Computed values

Compound & Symmetry & Case & Functional & Remark & Result \\
\hline
Hf$_{3}$Zr$_{2}$SSe$_{9}$ & #156 & point defect $\mathrm{Sb_{Se}}$ (site 1 of 9), site fraction 1/36 & HSE06+D3(BJ) & doubtful & M$_{tot}$ per cell 0.000 μ_B; largest single-site spin moment (m$_{max}$) 0.000 μ_B \\
NpAsS & #129 & point defect $\mathrm{S_{As}}^{0}$, 24 atoms per supercell & PBEsol & doubtful & M$_{tot}$ per cell 28.47 μ_B \\
Ba$_{2}$V$_{3}$O$_{9}$ & #4 & point defect $\mathrm{Mo_{V}}$ (site 2 of 3), site fraction 1/6 & r²SCAN+D3(BJ)-ATM & - & M$_{tot}$ per cell 3 μ_B; largest single-site spin moment (m$_{max}$) 1.222 μ_B \\
Ag2CdSiS4 & Pmn21 & Ni substituting for Cd, 1 in 4 & PBEsol & - & M$_{tot}$ per cell 2 μ_B; largest single-site spin moment (m$_{max}$) 1.095 μ_B \\
MgScInS$_{4}$ & #74 & point defect $\mathrm{As_{S}}$ (next to 1 In, 2 Mg and 1 Sc), site fraction 1/16 & PBEsol & doubtful & M$_{tot}$ per cell 0.331 μ_B; largest single-site spin moment (m$_{max}$) 0.128 μ_B \\
NaLi$_{2}$AsO$_{4}$ & #31 & point defect $\mathrm{Cl_{O}}$ (site 2 of 3), site fraction 1/16 & r²SCAN & - & M$_{tot}$ per cell 1 μ_B; largest single-site spin moment (m$_{max}$) 0.165 μ_B \\
tetragonal perovskite SrHfO$_{3}$ & - & point defect $\mathrm{Cd_{Hf}}$, site fraction 1/6 & optB86b-vdW & - & M$_{tot}$ per cell 2 μ_B; largest single-site spin moment (m$_{max}$) 0.289 μ_B \\
tetragonal PbTiO$_{3}$ & #99 & point defect $\mathrm{H_{O}}$ (1-fold site), site fraction 1/18 & r²SCAN & doubtful & M$_{tot}$ per cell 0.333 μ_B; largest single-site spin moment (m$_{max}$) 0.188 μ_B \\
AuAgF5 & C2/c & Cd substituting for Ag, 1 in 4 & rev-vdW-DF2 & - & M$_{tot}$ per cell 1 μ_B; largest single-site spin moment (m$_{max}$) 0.358 μ_B \\
InAl$_{2}$BN$_{4}$ & #111 & point defect $\mathrm{V_{Al}}^{0}$, 64 atoms per supercell & r²SCAN & - & M$_{tot}$ per cell 3 μ_B; largest single-site spin moment (m$_{max}$) 0.411 μ_B \\
Ga3AlP3Sb & P3m1 & Ni substituting for Ga (site 2 of 6), 1 in 18 & r²SCAN+rVV10 & doubtful & M$_{tot}$ per cell 1 μ_B \\
Hf$_{2}$PtS$_{5}$Se & #156 & point defect $\mathrm{As_{Se}}$, site fraction 1/4 & LDA & doubtful & M$_{tot}$ per cell 0.215 μ_B; largest single-site spin moment (m$_{max}$) 0.032 μ_B \\
alpha-CdP$_{2}$ & - & point defect $\mathrm{Sc_{Cd}}$, site fraction 1/16 & r²SCAN & - & M$_{tot}$ per cell 1 μ_B; largest single-site spin moment (m$_{max}$) 0.392 μ_B \\
Cs$_{3}$ReO$_{4}$ & #44 & point defect $\mathrm{As_{O}}$ (5-fold site), 25% As-doped & PBEsol & - & M$_{tot}$ per cell 1 μ_B \\
ZnN$_{6}$ & #1 & point defect $\mathrm{C_{N}}$ (site 5 of 8), site fraction 1/24 & r²SCAN+D3(BJ) & - & M$_{tot}$ per cell 1 μ_B; largest single-site spin moment (m$_{max}$) 0.299 μ_B \\
O$_{2}$I & #14 & point defect $\mathrm{V_{I}}^{0}$ (4-fold site), 24 atoms per supercell & LDA & - & M$_{tot}$ per cell 1 μ_B; largest single-site spin moment (m$_{max}$) 0.434 μ_B \\